First-principles data

Ca5In2Sb6 (Pbam) was studied in HSE06, where its computed band gap equals 0.65 eV. In the lab, it shows an optical gap of 0.64 eV (Ca5Ga2As6 type, optical absorption).